First-principles data

| compound | system | method | remark | transition level above valence band of bixbyite In2O3 (0/-2) [eV] |
|---|---|---|---|---|
| interstitial oxygen near the interface between amorphous Al₂O₃ and bixbyite In₂O₃(001) | charge-dependent bonding (+2: 2 Al + 1 In, -2: 4 Al), 1.9 Å within a-Al₂O₃ from interface 2 | HISS | one site in one model; the glass itself may hold the carrier; the defect moves or rebonds away from this site; the same calculation in HSE06 missed its lab check | 3.01 |